First-principles data

alpha-Al2O3 [R-3c], Ga on Al's site next to a vacancy of Al, charge -1, spin 1, about C1 symmetry, nucleus: Al with 6 O at 1.89 to 1.94 Å, part of the defect, 3.74 Å from the atom with the most spin
functional: DD-PBE0 on HSE06 geometries
remark: the isotropic part lacks core polarization
isotropic ²⁷Al HFCC: -0.30 MHz
²⁷Al anisotropic hyperfine constant b (A∥ = a + 2b): 0.29 MHz

4H-silicon carbide, nearest-neighbor F_{C}–P_{C} pair, 4H polytype, charge +1, spin 1/2, on the quasi-cubic site of C and the quasi-cubic site of C, about C1 symmetry, nucleus: C with 4 Si at 1.88 to 1.89 Å, 4.95 Å from the atom with the most spin
functional: HSE06
principal ¹³C hyperfine coupling constant of smallest magnitude: 23.8 MHz
principal ¹³C hyperfine coupling constant of intermediate magnitude: 23.9 MHz
¹³C hyperfine tensor eigenvalue with the largest absolute value: 35.7 MHz
core-polarization correction to the ¹³C Fermi-contact hyperfine coupling: -3.88 MHz

α-quartz SiO2(10-10) with 7.6 vicinal silanols per nm², etch step (*O)3Si(OH) + HCl(g) → (*O)2SiCl(OH) + *OH (HCl breaking the Si-O back bond), lateral cell size: 1.31 nm²
functional: RPBE//r2SCAN+rVV10
remark: not checked against measurements
energy of adsorption before reaction (negative = favourable): -0.04 eV
product energy minus the sum of the isolated reactant energies: 1.96 eV
reaction energy E_rxn of product formation at the best site located, referenced to infinitely separated reactants: 0.78 eV

zinc-blende gallium phosphide, nearest-neighbor N_{P}–O_{P} pair, charge +1, Cs symmetry, local vibrational mode: the 3rd highest of 6, shared by the defect's N and O
functional: RPBE at r2SCAN's lattice
harmonic mode frequency ω (64-site supercell, Brillouin zone sampled at one point): 432 cm-1

the reaction SiFCH3* → CH3* + SiF* on Pt(111)
functional: rev-vdW-DF2
remark: this method missed its lab check
energy barrier for the surface reaction from the adsorbed initial state: 0.54 eV

AlN(0001) with 3/4 ML NH2 and 1/4 ML NH3 on the Al top layer, recoil ejection of Al(NH2) from the surface, 13.92 eV kick of the Al(NH2) group as a whole away from the surface along its normal, attached through 3 Al-N bonds, Al 2.42 Å below the topmost atom, 1.00 nm² cell at 0 K, one trajectory, fragment = kicked atoms with any co-departing ligands, minus dropped ones
functional: r2SCAN molecular dynamics
remark: may be off, as the trajectory didn't conserve energy well
Δz of the departing fragment at 6.83 fs: 0.53 Å
Δz of the departing fragment at 13.69 fs: 1.01 Å
Δz of the departing fragment at 22.43 fs: 1.51 Å
Δz of the departing fragment at 34.38 fs: 2.02 Å
Δz of the departing fragment at 50.88 fs: 2.51 Å
Δz of the departing fragment at 73.38 fs: 3.02 Å

the reaction SiCl* + H* → HCl* + Si* on Ni-terminated δ-Ni2Si(100) (axes b < a < c) precovered with 15.3 Si per nm², 1.05 nm² cell
functional: RPBE//rev-vdW-DF2
remark: the surface itself rearranges; the barrier may be too high, as the path starts above the reactants' lowest state
E_act vs. separately adsorbed reactants: 1.70 eV

bare β-Si3N4(0001), reaction Ti(NMe2)3* → Ti(NMe2)2* + NMe2* (further dissociation; following Ti(NMe2)4 → Ti(NMe2)3* + NMe2*; the grafted Ti is bonded to three N of the surface), 1.50 nm² cell
functional: HSE06-D3(BJ)//r2SCAN+rVV10
remark: the initial surface has a lower form
calculated thin-slab band gap including surface states before the reaction: 2.17 eV
energy of the slab's highest occupied state with respect to vacuum prior to reaction: -4.81 eV
slab ε_LUMO referenced to the vacuum level (before reaction): -2.64 eV

loss of one I atom from adsorbed SiI3CH3 to the Mo(110) surface, leaving SiI2CH3* and I*
functional: harmonic transition-state theory on optB88-vdW//rev-vdW-DF2
remark: the same calculation in rev-vdW-DF2 missed its lab check on barriers; it probably has a faster way to split; no saddle, as the path falls straight to the products; a reactant or product has no intact minimum; further bonds break past the saddle
log10 of the site-normalized backward rate constant in s⁻¹ at unit coverages, 300 °C: -9.3

surface-bound Ir(C2H4)(acac) on Ir(100), acac: acetylacetonate
functional: r2SCAN+rVV10//rev-vdW-DF2
remark: the same calculation in rev-vdW-DF2 missed its lab check
formation energy taking Ir(s), CH4(g), H2O(g) and H2(g) as the reference states: 5.33 eV

Ti_Mo defect in freestanding single-layer 2H-MoS2 at −2% biaxial strain
functional: HSE06
remark: such values missed their lab check
E(+1/0) - E_VBM: -0.05 eV
E_CBM - E(+1/0): 2.55 eV
ε(+1/0) − E_vac: -6.33 eV
E(0/−1) - E_VBM: 0.87 eV
E_CBM - E(0/−1): 1.63 eV
ε(0/-1) − E_vac: -5.41 eV

hexagonal lanthanum oxide, nearest-neighbor Ge_{La}–N_{O} pair, charge +1, spin 1/2, on the O site with 4 La at a mean 2.39 Å, about C1 symmetry, nucleus: La with 6 O at 2.35 to 2.75 Å and 1 N at 2.61 Å, 2.61 Å from the atom with the most spin
functional: r2SCAN on HSE06 geometries
remark: this charge is never the stable one
spin density integrated over the atom's Voronoi cell: 0.002 electrons

monoclinic zirconia [P21/c], nearest-neighbor Ti_{Zr}–Y_{Zr} pair, most stable configuration of each charge state
functional: HSE06
remark: the pair may not be bound; not checked against measurements
V_rel (q = -2, E_F = VBM): 4.6 Å³
ΔV_rel (q = -2, E_F = E_C): 5.8 Å³

bare GaAs(110), O atom (in OH; bonded to H, and to Ga of the surface) of the adsorbed product of the step H2O → OH* + H* (H2O dissociates at a bond to H), coverage 0.74 per nm²
functional: r2SCAN ΔSCF on r2SCAN+rVV10 geometries
remark: its lab check passed, but had no case like this; the product may have lower forms
O 1s core-level binding energy (CLBE, from the surface's pre-adsorption vacuum level, aligned to one measured peak): 535.15 eV

O/H:Ge(100)-(2×1) (one H on every dimer atom, 12.5 O nm⁻²), removal of one surface atom as GeO(g), in-plane supercell area: 1.28 nm2
functional: r2SCAN+rVV10
remark: not checked against measurements; a rebuilt layer, which a real surface needn't reach; an upper bound
lowest removal energy found among the sites, with any ligands supplied by the surface: 4.89 eV

Ti3AlC(001)/m-HfO2(001)/Ti3AlC(001) stack, O atom (bonded to 3 Hf at 2.01 to 2.22 Å; 2.5 Å from the defect's centre; 4.9 Å into the monoclinic HfO2(001) from the electrode's outer plane) at F on O's site (2.7 Å into the monoclinic HfO2(001) from the electrode's outer plane) in a stack
functional: LAK ΔSCF on r2SCAN geometries
remark: atoms' shifts narrowly missed their lab check; one small model of the interface; atoms move off their sites; the stack's own moments are left out; the shift's zero is unsure by a few tenths of an eV
ΔBE(O 1s) vs. the defect-free m-HfO2(001) mean at 3–5.5 Å from the metal: -0.40 eV

amorphous SnO2, reaction Sn-O + HBr → Sn-Br + H-O of one molecule with one Sn-O bond, at one 2.05 Å bond picked as typical, with the attacked Sn bonded to 6 O, and the leaving O to 3 Sn at angles of 102° and 130° to the bond
functional: transition-state theory on r2SCAN+rVV10
remark: not checked against measurements; a learned potential made the glass; other bonds change too; may be several orders of magnitude too high; the search is unsure in glasses with a metal; includes a lasting rearrangement of the glass; no tunnelling or back reaction
common logarithm of the rate per bond in s⁻¹ at sorption equilibrium with 1 bar of gas at 25 °C: -79.4

amorphous In-Ga-Zn oxide (In:Ga:Zn = 3:2:1), In atom (bonded to 5 O at 2.10 to 2.25 Å), defect-free, quenched sample 7
functional: HSE06 on r2SCAN geometries
remark: such values missed their lab check, which had only other elements; a learned potential made the glass
C_Q(¹¹⁵In): 259 MHz

diamond cubic silicon, nearest-neighbor Au_{Si}–Li_{i} pair, charge 0, spin 1, about C3v symmetry, nucleus: Li with 9 Si at 2.47 to 2.76 Å and 1 Au at 2.48 Å, part of the defect, 2.48 Å from the atom with the most spin
functional: HSE06
remark: the ground state is unsure
isotropic HFCC of ⁷Li: -1.69 MHz
lithium-7 axial hyperfine parameter (A∥ − a_iso)/2: 0.14 MHz
C_Q(⁷Li): 0.14 MHz
spin density integrated over the atom's Voronoi cell: 0.031 electrons
local p-channel spin population (PAW-sphere projection): 0.001 electrons

a-InGaZnO4 obtained at a quenching rate of 3 K ps⁻¹, In atom (bonded to 6 O at 2.07 to 2.30 Å), melt-quench model no. 6, without defects
functional: r²SCAN
remark: such values missed their lab check, which had only other elements; a learned potential made the glass
C_Q(¹¹⁵In): 237 MHz
electric field gradient asymmetry parameter: 0.61

monoclinic hafnium oxide, nearest-neighbor C_{O}–Mg_{Hf} pair, charge -1, spin 1/2, on the O site with 3 Hf at a mean 2.08 Å, about C1 symmetry, nucleus: O with 4 Hf at 2.11 to 2.28 Å, 2.54 Å from the atom with the most spin
functional: r2SCAN on HSE06 geometries
remark: this charge is never the stable one; the sign means little, as η is near 1
electric quadrupole interaction constant eQV_zz/h of O-17: -1.09 MHz

α-quartz germanium dioxide, nearest-neighbor P_{Ge}–Y_{Ge} pair, charge +1, spin 1/2, about C1 symmetry, nucleus: Ge with 4 O at 1.71 to 1.77 Å, 4.04 Å from the atom with the most spin
functional: PBEsol on HSE06 geometries
remark: a lower, rearranged state exists; the isotropic part lacks core polarization
a_iso(⁷³Ge): 4.28 MHz
uniaxial part (A∥ − A_iso)/2 of the Ge-73 hyperfine tensor: -0.12 MHz

zinc telluride (ZnTe) [F-43m], substitutional Cd on the Zn site at the Zn-core 30° Shockley partial, Burgers vector 1/6⟨112⟩, line along ⟨110⟩, glide plane (111), core structure: glide set, unreconstructed, one defect per 17.3 Å of line
functional: r²SCAN
remark: this method missed its lab check in Si
defect–dislocation binding energy at E_F = E_V + 0.44 eV, positive for attraction: 0.11 eV
defect–dislocation binding energy at E_F = E_V + 1.04 eV, positive for attraction: 0.14 eV

anatase (titanium dioxide), point defect Co_{Ti}, charge -1, spin 2, about Cs symmetry, nucleus: O with 2 Ti at 1.86 to 1.94 Å and 1 Co at 1.99 Å, 1.99 Å from the atom with the most spin, mean of 2 alike
functional: HSE06
Fermi contact hyperfine coupling a_iso of ¹⁷O: -17.2 MHz
anisotropic ¹⁷O hyperfine coupling constant b (A∥ = a + 2b): -2.93 MHz
electric quadrupole interaction constant eQV_zz/h of O-17: -1.78 MHz
asymmetry parameter η: 0.35
spin density integrated over the atom's Voronoi cell: 0.083 electrons
spin-up minus spin-down s occupation in the atom's PAW sphere: 0.008 electrons